First-principles data

Sc3HfPt2 [Pmc21] was studied in DFT-r2SCAN, where its ηQ(Hf) equals 0.71.
Within DFT-r2SCAN, Cu₃GeO₂(PO₄)₂ [P2₁/m] (at 600 K) is found to have a phonon thermal conductivity of 1.6 W m-1 K-1, a lattice contribution to thermal conductivity in the isotopically pure limit of 1.6 W m-1 K-1, a lattice thermal conductivity κL for 100 nm grains of 1.5 W m-1 K-1, a lattice thermal diffusivity of 0.51 mm²/s and a heat-capacity-weighted mean anharmonic linewidth relative to frequency (%) of 4.5.
Gd₄CCl₆ [Pbam] was studied in DFT-r2SCAN, where its ΘCW equals 261 K.
Within DFT-r2SCAN, the 197Au Mössbauer effect in PtAu₄ [I4/m] is found to have a QS(Au) of 0.36 mm/s, a principal EFG component Vzz at the Au site of 3.02 ×10²¹ V/m² and a ηQ(Au) of 0.92.
Sr₃ScSn₂O₉ [P3̄m1] was studied in DFT-r2SCAN, where its T_Curie equals 56 K, its spin wave stiffness D equals 236 meV Å² and its exchange stiffness constant Aex equals 0.44 pJ/m.
Fe on Mg's site in MgHgO2 [R-3m] was studied in r²SCAN with HSE06 band edges, where its charge-state transition level (2+/+) referenced to the VBM equals 0.60 eV and its charge-state transition level (+/0) under the CBM equals 0.45 eV.
CsEuMnO3 [Cmcm] was studied in r²SCAN+U shifted to the HSE06 gap, where its refractive index at 589 nm equals 1.04.
Within r²SCAN+rVV10 with HSE06 band edges, RhF₃(011̄2) covered by SnWO₄(010) is found to have a valence band offset Ev(SnWO₄) − Ev(RhF₃) of 0.92 eV and a conduction band offset Ec(SnWO₄) − Ec(RhF₃) of -0.55 eV.
La₂Co₃ [P3̄m1] was studied in r²SCAN + spin-orbit coupling, where its magnetocrystalline anisotropy constant equals 0.13 MJ/m³, its magnetic anisotropy ΔE equals 0.032 meV per magnetic atom, its anisotropy field equals 0.51 T, its hardness parameter κ equals 0.63, its BH_max limit equals 84 kJ/m³ and its spin magnetisation equals 0.65 T.
Within r²SCAN+rVV10, BaMgP [P4/nmm] is found to have a Ba 5d projected DOS at the Fermi level (states/eV per Ba atom) of 0.65 and a P 3p projected DOS at the Fermi level (states/eV per P atom) of 0.026.
Within DFT-r2SCAN, Sc₂HfCuAu₂Zn₃ [Amm2] is found to have a principal EFG component Vzz at the Au site of 24.6 ×10²¹ V/m², a ηQ(Au) of 0.49, a magnitude of the Au quadrupole coupling constant of 326 MHz and a highest Au NQR frequency of 169 MHz.
Within DFT-r2SCAN, dilithium cyanamide [I4/mmm] (at 600 K) is found to have a phonon thermal conductivity of 9.7 W m-1 K-1, a lattice contribution to thermal conductivity in the isotopically pure limit of 9.8 W m-1 K-1, a lattice thermal conductivity κL for 100 nm grains of 7.8 W m-1 K-1 and a lattice thermal diffusivity of 3.2 mm²/s.